According to PBE, silica (SiO₂) (P6₂22, no. 180) has an energy relative to the C2/c structure of 8.52 meV/atom.